- In-Zn-O in the amorphous phase (In:Zn at. ratio 2:1), In atom (bonded to 5 O; 3.29 Å from the defect) at interstitial H (charge -1; as H on metal; nearest metals Zn at 1.6 Å, Zn at 2.4 Å, In at 2.7 Å, In at 3.3 Å and In at 3.4 Å): r2SCAN (remark: such values missed their lab check, which had only other elements; a learned potential made the glass; usually not the lowest form at this charge) nuclear quadrupole interaction constant C_Q(¹¹⁵In) 202 MHz, η (EFG) 0.13
- In-Ga-O in the amorphous phase (In:Ga at. ratio 2:1), In atom (bonded to 6 O; 3.99 Å from the defect) at an O vacancy (charge 0; the missing O was bonded to 3 In and 1 Ga; nearest metals In at 2.0 Å, In at 2.1 Å, In at 2.1 Å, Ga at 2.3 Å and Ga at 4.0 Å): HSE06 on r2SCAN geometries (remark: such values missed their lab check, which had only other elements; a learned potential made the glass; it may ionize in a larger cell) nuclear quadrupole interaction constant C_Q(¹¹⁵In) 211 MHz